{"formula": "a-InGaZnO₄ (low density, 5.24 g/cc)", "case": "O atom (bonded to 3 In; 3.57 Å from the defect) at an O vacancy holding one H (charge -1; as H on metal; the missing O was bonded to 2 In and 2 Zn; nearest metals In at 1.5 Å, In at 2.1 Å, Zn at 2.5 Å, Zn at 2.6 Å and Ga at 3.9 Å)", "xc": "DFT-r2SCAN", "remark": "not checked against measurements; a learned potential made the glass; metals trap two of the electrons, and in HSE06 such forms are almost never as stable as charge +1; without the cell's charged background, about 0.2 eV higher per unit of positive charge; with the core hole its sign may differ", "initial-state O 1s core-level shift (CLS) from the mean O binding energy in the defect-free film [eV]": -0.42, "initial-state O 1s core-level shift (CLS) from the same atom's binding energy in the pristine structure [eV]": 0.07}
{"formula": "isolated neutral Cr–Ni diatomic system", "case": "lowest state found, referenced to the free atoms", "xc": "scalar-relativistic Hartree-Fock", "remark": "not checked against measurements", "interaction energy at a separation of 2 Å [eV]": 2.511}
{"formula": "Mo1 Si2", "sg": "I4/mmm", "case": "C11b structure, (001)[100] shear, all other stress components relaxed", "xc": "RPBE", "true shear stress τ at γ = 21% [GPa]": 32.1, "true shear stress τ at γ = 23.4% [GPa]": 33.0, "true shear stress τ at γ = 24.5% [GPa]": 33.0, "true shear stress τ at γ = 25.4% [GPa]": 32.5, "true shear stress τ at γ = 26.2% [GPa]": 31.5, "true shear stress τ at γ = 28% [GPa]": 27.9}
{"formula": "Nb1 Pb1 S2", "sg": "P6₃/mmc", "case": "r2SCAN-relaxed structure", "xc": "r²SCAN with spin–orbit coupling", "mean Fermi velocity v_F [×10⁵ m/s]": 7.91}
{"formula": "Rh", "sg": "Fm3̄m", "case": "point defect Ag_Rh", "xc": "optB86b-vdW on r²SCAN geometries", "remark": "not checked against measurements", "solution energy of Ag relative to bulk Ag [eV]": 1.06}
{"formula": "amorphous ZrF4", "case": "reaction Zr(hfac)* + F* + Hhfac(g) → Zr(hfac)2* + HF(g) at a top Zr atom (originally bonded to 6 F), 1.39 nm² cell", "xc": "ωB97M-V//r²SCAN+rVV10", "remark": "not checked against measurements; crowded by its periodic images; one site of one small amorphous model", "reaction energy for uptake of the ligand [eV]": -0.67}
{"formula": "wurtzite GaN", "sg": "P6₃mc", "case": "Vac_Ga-Sn_Ga associate, net magnetization 3 μB (q = +1), 2 μB (q = 0)", "xc": "DFT-HSE06", "remark": "the spin is unsure; such values missed their lab check", "ΔE_rel at q = +1, initial geometry q = 0 [eV]": 0.59, "Huang–Rhys factor S for relaxation in charge state +1 from the geometry of charge state 0": 16, "effective mode energy in charge state +1, one-dimensional +1/0 configuration coordinate [meV]": 32, "ΔE_rel at q = 0, initial geometry q = +1 [eV]": 0.57, "Huang–Rhys factor S for relaxation in charge state 0 from the geometry of charge state +1": 15, "effective mode energy in charge state 0, one-dimensional +1/0 configuration coordinate [meV]": 33}
{"formula": "cleavage of free SnCl₃(NCO)⁺ into SnCl₃ and NCO with the charge remaining on SnCl₃", "xc": "ωB97M-V//ωB97X-D3(BJ)", "remark": "not checked against measurements", "ΔE of dissociation at 0 K [eV]": 1.33}
{"formula": "Si₂₈B₆P₄O₇₅ model of BPSG with three B and two P for every 14 Si", "case": "reaction Si-O + NH3 → Si-NH2 + H-O of one molecule with one Si-O bond, attack at Si 4-fold coordinated by O, leaving O linked to 1 P and 1 Si with a 137° bond angle, one 1.65 Å bond chosen for low product energy", "xc": "r²SCAN on r²SCAN+rVV10 geometries", "remark": "barely checked against measurements; the glass is a bond-switching model; probably about 0.2 eV too low, to judge by coupled cluster on molecules", "transition state energy E_TS (referenced to the free gas and pristine glass) [eV]": 0.84, "E_a (from the molecule's lowest state next to the bond) [eV]": 0.90}
{"formula": "a free-standing (111) film of 4 cation layers cut from cubic (Fm-3m) HfO2", "case": "bare, held to its symmetry", "xc": "PBEsol on r²SCAN+rVV10 geometries", "remark": "not checked against measurements", "polymorph energy of the bulk from which the slab was cut, measured from the monoclinic (P21/c) bulk [meV per cation]": 203.4}
{"formula": "surface reaction AlHF₂_ads → AlHF_ads + F_ads on IrAl(110), Al/Ir termination", "xc": "optB88-vdW//rev-vdW-DF2", "remark": "this method puts whole depositions too far uphill; a bond is so stretched that an adsorbate may be little more than its pieces", "reaction energy for separately adsorbed reactants and products [eV]": 1.00}
{"formula": "α-quartz SiO₂", "sg": "P3₂21", "case": "point defect Sb_Si, net magnetization 0 μB (q = +1), 1 μB (q = 0)", "xc": "DFT-HSE06", "E(+/0) - E_VBM [eV]": 3.66, "E_CBM - E(+/0) [eV]": 4.17}
{"formula": "a-InZnO (In:Zn = 1:3)", "case": "O atom (neighbours Zn at 1.84 Å (which has 3 O), Zn at 2.00 Å (4 O), Zn at 2.04 Å (4 O), Zn at 2.06 Å (4 O); 2.66 Å from the defect) at an O vacancy holding two H (charge +1; as two H on metals; the missing O was bonded to 4 Zn; nearest metals Zn at 1.7 Å, Zn at 2.0 Å, Zn at 2.5 Å, Zn at 3.2 Å and Zn at 3.5 Å)", "xc": "DFT-r2SCAN", "remark": "a learned potential made the glass; the structure isn't a minimum in HSE06; this form is never the stable one in HSE06", "¹⁷O isotropic hyperfine coupling constant [MHz]": -18.4, "principal ¹⁷O hyperfine coupling constant of smallest magnitude [MHz]": -5.9, "oxygen-17 principal hyperfine parameter A of intermediate magnitude [MHz]": -6.1, "largest-magnitude ¹⁷O A-tensor principal component [MHz]": -43.0}
{"formula": "tetragonal (P42/nmc) Hf₀.₅Zr₀.₅O₂ co-doped with Al on 3.12% and Ga on 3.12% of the cation sites, with compensating vacancies on 1.56% of the O sites", "case": "relaxed lattice parameters and positions (zero stress), one Hf₁₅Zr₁₅AlGaO₆₃ SQS, no configurational averaging", "xc": "DFT-HSE06", "remark": "the same calculation in r2SCAN+rVV10 missed its lab check; the tetragonal cell is distorted, and is tetragonal only on average; the cell is held, and may deform if free; linear only in small fields", "mean strain-clamped static permittivity, electronic plus ionic": 40.8, "lowest eigenvalue of the clamped static dielectric tensor": 19.2, "intermediate principal clamped static permittivity ε^S": 45.4, "maximum principal static dielectric constant, strain-clamped": 57.9}
{"formula": "bare Cu(111) versus bare amorphous Al2O3", "case": "initial uptake of methoxo(methyl)bis(methylcyclopentadienyl)hafnium with no inhibitor, 10 Pa precursor partial pressure", "xc": "transition-state theory on r²SCAN+rVV10 (no better than guessing on published processes)", "remark": "this method missed its lab check on sticking probabilities; first steps on ideal surfaces, not a film's selectivity; one patch of a glass that a learned potential made; the limits are for a further step that takes 1 s or no time; this approach missed its lab check on selectivity; uptake on Cu(111) may be too high; uptake on bare Al2O3 may be too high", "lower limit of log10 of the uptake rate on Cu(111) over that on bare Al2O3 (150 °C)": -5.3, "lower limit of log10 of the uptake rate on Cu(111) over that on bare Al2O3 (250 °C)": -5.9, "lower limit of log10 of the uptake rate on Cu(111) over that on bare Al2O3 (350 °C)": -6.1, "upper limit of log10 of the uptake rate on Cu(111) over that on bare Al2O3 (150 °C)": -0.1, "upper limit of log10 of the uptake rate on Cu(111) over that on bare Al2O3 (250 °C)": -0.9, "upper limit of log10 of the uptake rate on Cu(111) over that on bare Al2O3 (350 °C)": -1.9}
{"formula": "amorphous Al₂O₃/amorphous InGaZnO₄ heterostructure", "case": "Al atom (bonded to 4 O at 1.75 to 1.80 Å; 3.2 Å from the defect's centre; 0.4 Å into the amorphous Al2O3 from the interface) at interstitial H (charge +1; 2.2 Å into the amorphous InGaZnO4 from the interface) in a stack", "xc": "PBEsol ΔSCF on HSE06 geometries", "remark": "atoms' shifts narrowly missed their lab check; one small model of the interface; includes a wider rearrangement of the stack; the frozen core made Al's shifts 12% off in test molecules", "Al 2p BE shift (reference: mean peak position inside the amorphous Al₂O₃, defect absent) [eV]": 0.31, "Al 2p binding energy shift due to initial-state effects, relative to the line averaged over the interior of the amorphous Al₂O₃ before the defect is introduced [eV]": 0.42, "final-state contribution to the Al 2p core-level shift relative to the mean line inside defect-free amorphous Al₂O₃ [eV]": -0.11}